Simulation summary

Within r2SCAN, Ga3IrNi2 (space group P4/mmm) is found to have a number of electrons in occupied 4p states per Ga atom of 2.3 and a centre of gravity of the occupied Ga 4p states with respect to the Fermi energy of -5.01 eV.
Within r²SCAN+rVV10, Na3TmBr6 (space group C2) is found to have a m_e* of 1.60 mₑ.